We ran GLLB-SC on stannite ZnCu2SiTe4 (-0.75% uniaxial strain along [110]) and found that its computed E_gap is 0.83 eV. Measurements on unstrained ZnCu2SiTe4 (stannite, I-42m) find a band gap of 1.47 eV (300 K, direct).
When W4La2SiGe3C2 (I4mm) (+0.8% uniaxial strain along [110]) is calculated with rMS-RPBEl, the computed E_gap is 0.00 eV.
When VO (P4/nmm) (+2.25% shear strain between [100] and [001]) is calculated with HSEsol, the computed E_gap is 0.00 eV.
When D019 Al3Ti is calculated with vdW-DF, the computed E_gap is 0.00 eV. When Al3Ti (phase not stated) is measured, the band gap is 0 eV (metallic, no gap).
We ran LAK on AgCuBa2O8 (P1) and found that its computed E_gap is 1.18 eV.
When ordered Cr4Al0.5In0.5 (P-1) is calculated with r²SCAN-L (remark: not the ground state; doubtful), the computed E_gap is 0.00 eV.
When Ga2Se2S (Cm) (-3% biaxial strain in the (100) plane) is calculated with HSE06+D3(BJ), the computed E_gap is 1.83 eV.
When MoSnS2Te2 (C2) is calculated with B3LYP, the computed E_gap is 1.58 eV.
When ordered Sn0.125Ge0.125Si0.75 (Pmm2) (at 2 GPa) is calculated with ωB97X, the computed E_gap is 5.11 eV.
We ran HSE06 on alpha-V2O5 (+3% uniaxial strain along [010]) (remark: doubtful: it relaxed to a cell whose proportions differ from the given one's by over 8%) and found that its computed E_gap is 3.76 eV. When unstrained V2O5 (Pmmn) is measured, the band gap is 2.17 eV.
We ran HSE06 on zinc blende CdS (F-43m) (-1.5% uniaxial strain along [111]) and found that its computed E_gap is 2.09 eV. Experimentally, unstrained CdS (sphalerite, F-43m) has a band gap of 2.42 eV (298 K).
We ran HSE06 on GeO2 (I-42d) and found that its computed E_gap is 5.78 eV. Experimentally, GeO2 (rutile, P42/mnm) has a band gap of 4.6 eV.
We ran HSE06 on Cu5Ta (P-62m) and found that its computed E_gap is 0.00 eV.
We ran r2SCAN on Mo5NbTa2 (C2/m) and found that its computed E_gap is 0.00 eV.
When CaSnF4 (P4/mmm) is calculated with PBEsol, the computed E_gap is 3.27 eV.
When C (Fd-3m) (+2.25% shear strain between [001] and [110]) is calculated with HSE06, the computed E_gap is 5.28 eV. Measurements on unstrained C (diamond, Fd-3m) find a band gap of 5.33 eV.
When NbW2 (Cmmm) (on the lattice of W2Mo) is calculated with OFR2, the computed E_gap is 0.00 eV.
When VNi (P2/m) is calculated with r2SCAN, the computed E_gap is 0.00 eV.
We ran HSE06 on RuTiSi (P-62m) and found that its computed E_gap is 0.00 eV.
When AgPdSc (Cmcm) is calculated with HSE06, the computed E_gap is 0.00 eV.
We ran HSE06 on YPd2ZnGa2 (P-3m1) and found that its computed E_gap is 0.00 eV.
When Y3SbBi2 (P-3m1) is calculated with MS-PBEl, the computed E_gap is 0.00 eV.
We ran DD-r²SCANH on CaTeF6 (Fm-3m) and found that its computed E_gap is 8.40 eV.
We ran optB88-vdW on Mg2GeSiN4 (I-4) and found that its computed E_gap is 3.28 eV.